{"compound": "Ca10Si6F", "space_group": "I-42m, No. 121", "system": "(112) slab, terminated by 2 Ca, with Si beneath and, on the other side, Ca-terminated, with Ca2F, Ca and 2 Ca beneath", "method": "DFT-r2SCAN", "mean surface energy [J/m²]": 0.85, "mean tensile surface stress averaged over directions [N/m]": 0.8}
{"compound": "CaCu5-type LaCu5", "system": "(0001) slab, terminated by 3 Cu, with LaCu2 beneath and, on the other side, LaCu2-terminated, with 3 Cu beneath", "method": "DFT-r2SCAN", "mean surface energy [J/m²]": 1.35, "mean tensile surface stress averaged over directions [N/m]": 1.7}
{"compound": "Y2MnZnC", "space_group": "P4/mmm, No. 123", "system": "(001) slab, Y2C-terminated, with MnZn beneath and, on the other side, MnZn-terminated, with Y2C beneath", "method": "DFT-r2SCAN", "mean surface energy [J/m²]": 1.60, "mean tensile surface stress averaged over directions [N/m]": 1.3}
{"compound": "Ca4BiSbO", "space_group": "I4mm, No. 107", "system": "(101) slab, terminated by half a plane of CaO, with Ca beneath", "method": "r²SCAN+rVV10", "mean surface energy [J/m²]": 0.93, "mean tensile surface stress averaged over directions [N/m]": -0.1}
{"compound": "HoCu4Ag", "space_group": "F-43m, No. 216", "system": "(100) slab, terminated by half a plane of Cu, with Ag beneath and, on the other side, terminated by half a plane of Cu, with Ho beneath", "method": "DFT-r2SCAN", "mean surface energy [J/m²]": 1.57, "mean tensile surface stress averaged over directions [N/m]": 1.1}
{"compound": "Zr2RuAl3", "space_group": "P6_3/mmc, No. 194", "system": "(10-11) slab, Zr-terminated, with 2 Al beneath and, on the other side, Zr-terminated, with Al beneath", "method": "DFT-r2SCAN", "mean surface energy [J/m²]": 1.96, "mean tensile surface stress averaged over directions [N/m]": 1.4}
{"compound": "Sr2IrO4", "space_group": "I4/mmm", "system": "(101) surface, ending in half a plane of Sr over O", "method": "DFT-r2SCAN", "mean surface energy [J/m²]": 1.19, "mean tensile surface stress averaged over directions [N/m]": 2.2}
{"compound": "Pt2PdSn", "space_group": "P4/mmm, No. 123", "system": "(100) slab, PtPd-terminated, with PtSn beneath and, on the other side, PtSn-terminated, with PtPd beneath", "method": "DFT-r2SCAN", "mean surface energy [J/m²]": 1.81, "mean tensile surface stress averaged over directions [N/m]": 2.0}
{"compound": "Sr2CuZnO2Se2", "space_group": "P3m1", "system": "(10-11) surface, ending in half a plane of O over Sr and, on the other side, ending in half a plane of O over Zn", "method": "DFT-r2SCAN", "mean surface energy [J/m²]": 0.76, "mean tensile surface stress averaged over directions [N/m]": -0.5}
{"compound": "4H-barium ruthenate", "space_group": "P6_3/mmc, No. 194", "system": "(0001) slab, Ru-terminated, with BaO3 beneath and, on the other side, BaO3-terminated, with Ru beneath", "method": "DFT-r2SCAN", "mean surface energy [J/m²]": 1.23, "mean tensile surface stress averaged over directions [N/m]": -1.2}
{"compound": "YSc3O6", "space_group": "Ia-3, No. 206", "system": "(110) slab, O-terminated, with ScO, O and 2 Y beneath and, on the other side, ScO-terminated, with O and Sc2O2 beneath", "method": "DFT-r2SCAN", "mean surface energy [J/m²]": 1.39, "filled surface states above valence top [eV]": 0.20, "empty surface states below conduction bottom [eV]": 0.13, "mean tensile surface stress averaged over directions [N/m]": 0.6}
{"compound": "IrAs3 (iridium triarsenide)", "space_group": "Im-3, No. 204", "system": "(310) slab, As-terminated, with 2 As and 2 As beneath and, on the other side, As-terminated, with 2 Ir beneath", "method": "DFT-r2SCAN", "mean surface energy [J/m²]": 1.43, "mean tensile surface stress averaged over directions [N/m]": -0.2}
{"compound": "Sc3Mg4Al", "space_group": "Immm, No. 71", "system": "(013) slab, Sc-terminated, with Sc and Mg beneath and, on the other side, Sc-terminated, with Mg beneath", "method": "DFT-r2SCAN", "mean surface energy [J/m²]": 1.19, "mean tensile surface stress averaged over directions [N/m]": 1.3}
{"compound": "V4Zn5", "space_group": "I4/mmm, No. 139", "system": "(101) slab, V2Zn-terminated, with VZn2 beneath and, on the other side, VZn2-terminated, with VZn2 beneath", "method": "DFT-r2SCAN", "mean surface energy [J/m²]": 1.89, "mean tensile surface stress averaged over directions [N/m]": 1.4}
{"compound": "Tb3MnB7", "space_group": "Cmcm, No. 63", "system": "(001) slab, Tb-terminated, with B beneath and, on the other side, B-terminated, with B and TbMnB beneath", "method": "DFT-r2SCAN", "mean surface energy [J/m²]": 2.31, "mean tensile surface stress averaged over directions [N/m]": 2.0}
{"compound": "Mg3Se2S", "space_group": "Cc", "system": "(13-3) surface, ending in Mg3Se2S over Mg3Se2S", "method": "r²SCAN+rVV10", "mean surface energy [J/m²]": 0.68, "filled surface states above valence top [eV]": 0.11, "mean tensile surface stress averaged over directions [N/m]": 0.1}
{"compound": "MgCr3(SO4)6", "space_group": "R3", "system": "(10-11) surface, ending in 2 O over Mg, half a plane of O and S and, on the other side, ending in half a plane of O over 2 O", "method": "DFT-r2SCAN", "mean surface energy [J/m²]": 0.80, "mean tensile surface stress averaged over directions [N/m]": 0.2}
{"compound": "BaPd2Sb2", "space_group": "P4/nmm", "system": "(001) surface, ending in Pd over 2 Sb and, on the other side, ending in Ba over Sb", "method": "DFT-r2SCAN", "mean surface energy [J/m²]": 0.85, "mean tensile surface stress averaged over directions [N/m]": 0.1}
{"compound": "Ga4SnSb2Se", "space_group": "I-42m, No. 121", "system": "(101) slab, terminated by half a plane of Se, with Ga beneath", "method": "r²SCAN+rVV10", "mean surface energy [J/m²]": 0.74, "mean tensile surface stress averaged over directions [N/m]": 0.1}
{"compound": "Ni2RhS4", "space_group": "Imma, No. 74", "system": "(101) slab, Ni-terminated, with Ni and 3 S beneath and, on the other side, Ni-terminated, with 3 S beneath", "method": "DFT-r2SCAN", "mean surface energy [J/m²]": 0.84, "mean tensile surface stress averaged over directions [N/m]": -0.4}
{"compound": "CoGa5", "space_group": "I4/mcm, No. 140", "system": "(110) slab, terminated by 2 Ga, with Ga beneath and, on the other side, Ga-terminated, with CoGa beneath", "method": "DFT-r2SCAN", "mean surface energy [J/m²]": 0.87, "mean tensile surface stress averaged over directions [N/m]": 1.6}
{"compound": "CeNiAs", "space_group": "P-6m2, No. 187", "system": "(10-11) slab, Ni-terminated, with Ce beneath and, on the other side, As-terminated, with Ce beneath", "method": "DFT-r2SCAN", "mean surface energy [J/m²]": 1.11, "mean tensile surface stress averaged over directions [N/m]": 0.7}
{"compound": "NiSb3", "space_group": "Im-3, No. 204", "system": "(100) slab, Sb-terminated, with Ni beneath and, on the other side, Sb-terminated, with Sb and Ni beneath", "method": "DFT-r2SCAN", "mean surface energy [J/m²]": 0.52, "mean tensile surface stress averaged over directions [N/m]": 0.9}
{"compound": "CdGaSbS", "space_group": "R3m, No. 160", "system": "(10-11) slab, Cd-terminated, with Sb beneath and, on the other side, S-terminated, with Ga beneath", "method": "r²SCAN+rVV10", "mean surface energy [J/m²]": 0.77, "mean tensile surface stress averaged over directions [N/m]": -0.1}
{"compound": "MgZr3N", "space_group": "Pm-3m, No. 221", "system": "(111) slab, N-terminated, with MgZr3 beneath and, on the other side, MgZr3-terminated, with N beneath", "method": "DFT-r2SCAN", "mean surface energy [J/m²]": 1.91, "mean tensile surface stress averaged over directions [N/m]": 0.1}
{"compound": "AuCu3-type MgPd3", "system": "(100) slab, MgPd-terminated, with 2 Pd beneath and, on the other side, terminated by 2 Pd, with MgPd beneath", "method": "DFT-r2SCAN", "mean surface energy [J/m²]": 1.57, "mean tensile surface stress averaged over directions [N/m]": 2.0}
{"compound": "Sc3Cu4Ge4", "space_group": "Immm, No. 71", "system": "(001) slab, terminated by half a plane of Sc, with 2 Cu beneath and, on the other side, terminated by half a plane of Sc, with ScGe2 beneath", "method": "DFT-r2SCAN", "mean surface energy [J/m²]": 1.58, "mean tensile surface stress averaged over directions [N/m]": 0.8}
{"compound": "Ga2Se3 (gallium(III) selenide)", "space_group": "I4_1md, No. 109", "system": "(211) slab, terminated by half a plane of Ga, with Se, Se (out of 3 Se) and Se beneath and, on the other side, terminated by 2 Se (out of 3 Se), with Ga, half a plane of Ga and Se beneath", "method": "r²SCAN+rVV10", "mean surface energy [J/m²]": 0.43, "mean tensile surface stress averaged over directions [N/m]": 0.1}
{"compound": "hexagonal Laves phase MoBe2", "system": "(10-10) slab, terminated by 2 Be, with 2 Be and Mo2Be beneath and, on the other side, terminated by 2 Be, with Mo2Be beneath", "method": "DFT-r2SCAN", "mean surface energy [J/m²]": 3.29, "mean tensile surface stress averaged over directions [N/m]": 2.2}
{"compound": "Hg3CdTe4", "space_group": "P-43m, No. 215", "system": "(210) slab, terminated by half a plane of Te, with half a plane of Hg and 2 Te beneath and, on the other side, terminated by half a plane of Hg, with half a plane of Te and HgCd beneath", "method": "r²SCAN+rVV10", "mean surface energy [J/m²]": 0.36, "mean tensile surface stress averaged over directions [N/m]": 0.4}
{"compound": "La7Pd3", "space_group": "P6_3mc, No. 186", "system": "(10-11) slab, terminated by La (out of 3 La), with LaPd2 beneath and, on the other side, Pd-terminated, with 2 La (out of 3 La) and 2 La beneath", "method": "DFT-r2SCAN", "mean surface energy [J/m²]": 0.91, "mean tensile surface stress averaged over directions [N/m]": 0.6}
{"compound": "Cu2ZnGeTe3S", "space_group": "Cm, No. 8", "system": "(110) slab, terminated by half a plane of Zn, with Te beneath", "method": "r²SCAN+rVV10", "mean surface energy [J/m²]": 0.56, "mean tensile surface stress averaged over directions [N/m]": 0.1}